DFT results

Task: estimate the r2SCAN+U result for MoF3 in R-3c.
Answer: effective mass of electrons 1.30 mₑ

Task: estimate the r2SCAN+U result for Gd2V2O7 in Fd-3m.
Answer: effective mass of electrons 0.61 mₑ

Q: What does DFT (r2SCAN) give for Rb2LiAgF6 in Fm-3m?
A: The effective mass of electrons is 5.40 mₑ.

Q: What does DFT (r2SCAN) give for K2O7RaTa2 in I4/mmm, no. 139?
A: The effective mass of electrons is 0.49 mₑ.

Q: What does r2SCAN+U give for Li2HgMnCl6 in R3?
A: The effective mass of electrons is 0.74 mₑ.

Q: What does DFT (r2SCAN) give for FrMgPO4·6H2O in F-43m, no. 216?
A: The effective mass of electrons is 0.48 mₑ.

Task: estimate the DFT (r2SCAN) result for wurtsalt N2ZnZr.
Answer: effective mass of electrons 1.40 mₑ

Task: estimate the r2SCAN+rVV10 result for NaRaSb in P-62m.
Answer: effective mass of electrons 0.27 mₑ